First-principles data

Compound  Symmetry  System  Theory  Remark  Result
ordered NbAs0.5P0.5  Imm2, orthorhombic  ε_biax = -0.75% in the (001) plane  revTPSS  -  average DOS within approximately ±0.2 eV of the Fermi level 0.168 states/eV per atom
Si5C  I-4m2, tetragonal  -  LDA  -  average DOS within approximately ±0.2 eV of the Fermi level 0.053 states/eV per atom
Hf2CN  P4/mmm, tetragonal  -  r2SCAN  -  average DOS within approximately ±0.2 eV of the Fermi level 0.207 states/eV per atom; average Fermi velocity 9.527 10⁵ m/s
B2 AuZn  -  -  WC  -  average DOS within approximately ±0.2 eV of the Fermi level 0.231 states/eV per atom; average Fermi velocity 14.98 10⁵ m/s
TaVCN  P4/mmm  -  LDA  -  average DOS within approximately ±0.2 eV of the Fermi level 0.533 states/eV per atom; average Fermi velocity 5.349 10⁵ m/s
Sn4S2SeTe  Pm, monoclinic  in the Ge4S2SeTe lattice  rev-vdW-DF2  doubtful  average DOS within approximately ±0.2 eV of the Fermi level 0.064 states/eV per atom
SrZrPt4  F-43m, cubic  ε_biax = -0.75% in the (110) plane  PBE  -  average DOS within approximately ±0.2 eV of the Fermi level 0.457 states/eV per atom
NaFe2As2  I4/mmm  -  PBE  doubtful  average DOS within approximately ±0.2 eV of the Fermi level 0.675 states/eV per atom; near-E_F spin polarization -17.35 %; maximum site-projected spin moment 1.430 μ_B
MoReTe4  -  two-dimensional crystal  r2SCAN  -  average DOS within approximately ±0.2 eV of the Fermi level 0.333 states/eV per atom
InAlPSb  Pmm2, orthorhombic  P = 2 GPa  PBEsol  -  average DOS within approximately ±0.2 eV of the Fermi level 0.361 states/eV per atom; average Fermi velocity 9.504 10⁵ m/s
Co2ZrSi2  I4/mmm  +3% uniaxial strain along [001], other dimensions held  PBE  -  average DOS within approximately ±0.2 eV of the Fermi level 0.520 states/eV per atom; strain-induced change in total energy 11.49 meV atom⁻¹; uniaxial stress (+ tensile, − compressive) 8.961 GPa
Ru2Ga3  P6_3/mmc, hexagonal  -  PBE  -  average DOS within approximately ±0.2 eV of the Fermi level 0.531 states/eV per atom
V2S2SeTe  P3m1  -  LDA  -  average DOS within approximately ±0.2 eV of the Fermi level 0.969 states/eV per atom; maximum site-projected spin moment 0.000 μ_B
Ni2Au2In3Sn3  P3m1, trigonal  -  PBE  -  average DOS within approximately ±0.2 eV of the Fermi level 0.328 states/eV per atom
LaAu  Cmcm, orthorhombic  -  PW91  -  average DOS within approximately ±0.2 eV of the Fermi level 0.728 states/eV per atom; average Fermi velocity 4.398 10⁵ m/s
CoNiAl2  P4/mmm, tetragonal  -3.6% biaxial strain parallel to (110), zero out-of-plane strain  LAK  -  average DOS within approximately ±0.2 eV of the Fermi level 0.253 states/eV per atom; average Fermi velocity 7.382 10⁵ m/s; near-E_F spin polarization 23.93 %; maximum site-projected spin moment 1.048 μ_B
PtNiGeSi  Pm  +3% biaxial strain in the (100) plane  RPBE  -  average DOS within approximately ±0.2 eV of the Fermi level 0.310 states/eV per atom
V6AlSb  Pm-3  on the lattice of V6AlAs  LDA  -  average DOS within approximately ±0.2 eV of the Fermi level 1.493 states/eV per atom; maximum site-projected spin moment 0.000 μ_B
AuCuSnBi  P3m1, trigonal  -  PBE  -  average DOS within approximately ±0.2 eV of the Fermi level 0.434 states/eV per atom
HfSeTe  -  two-dimensional crystal  LDA (VWN)  -  average DOS within approximately ±0.2 eV of the Fermi level 0.195 states/eV per atom
IrRhAl2  P4/mmm, tetragonal  ε_biax = +2% in the (001) plane  LDA  -  average DOS within approximately ±0.2 eV of the Fermi level 0.314 states/eV per atom; average Fermi velocity 4.107 10⁵ m/s; strain-induced change in total energy 12.38 meV atom⁻¹; average in-plane stress (tensile positive) 7.474 GPa
BeAl  P-6m2, hexagonal  -  LAK  -  average DOS within approximately ±0.2 eV of the Fermi level 0.363 states/eV per atom; average Fermi velocity 12.58 10⁵ m/s
hafnium monosilicide  Cmmm, orthorhombic  -  PBE  -  average DOS within approximately ±0.2 eV of the Fermi level 0.465 states/eV per atom
Li3Al2  R-3m, rhombohedral  ε_biax = +3.6% in the (11-20) plane  r2SCAN+D3(BJ)  -  average DOS within approximately ±0.2 eV of the Fermi level 0.188 states/eV per atom
ordered Si2.5Ge0.5C2  Imm2, orthorhombic  ε_biax = -1.5% in the (001) plane  r2SCAN  -  average DOS within approximately ±0.2 eV of the Fermi level 0.083 states/eV per atom; average in-plane stress (tensile positive) -5.442 GPa
HfTaCSi  R3m, rhombohedral  -  LAK  -  average DOS within approximately ±0.2 eV of the Fermi level 0.626 states/eV per atom; average Fermi velocity 4.210 10⁵ m/s
bcc niobium metal  -  -  LDA  -  average DOS within approximately ±0.2 eV of the Fermi level 1.551 states/eV per atom; average Fermi velocity 5.519 10⁵ m/s
indium monotelluride  Fm-3m, cubic  P = 2 GPa  PBEsol+D3  -  average DOS within approximately ±0.2 eV of the Fermi level 0.410 states/eV per atom
InWO3  Pm-3m, cubic  [001] axis strained uniaxially by -1.5%  PBE  doubtful  average DOS within approximately ±0.2 eV of the Fermi level 0.241 states/eV per atom
hexagonal close-packed aluminum  -  -  PBE  -  average DOS within approximately ±0.2 eV of the Fermi level 0.428 states/eV per atom; average Fermi velocity 14.69 10⁵ m/s
Ba2HfSnSe6  P4/mmm  at 2.5 GPa  PBE  -  average DOS within approximately ±0.2 eV of the Fermi level 0.454 states/eV per atom
MnCd2Al  Fm-3m  -  PBE+SOC  -  average DOS within approximately ±0.2 eV of the Fermi level 0.595 states/eV per atom; average Fermi velocity 3.898 10⁵ m/s; maximum site-projected spin moment 3.513 μ_B